First-principles data

Task: estimate the optB86b-vdW result for rhombohedral C3H3O3N3 (R32, rhombohedral).
Answer: E_f -0.69 eV per atom

Task: estimate the DFT-r2SCAN result for hexagonal CaAlB4 (P6/mmm, hexagonal).
Answer: bandwidth of hyperbolic dispersion 0.00 eV, chroma C* 7, lightness L* 61, a* (redness/greenness) 5, b* (yellowness/blueness) 5 and lowest of the three principal plasma energies 3.36 eV

Q: What does r2SCAN+rVV10 give for hexagonal Li2NbAgB4 (P-6m2, hexagonal)?
A: The average volume per atom is 10.8 Å³/atom.

Q: What does DFT-r2SCAN give for triclinic PdV2O6 (P-1, triclinic)?
A: The E_f is -2.04 eV per atom.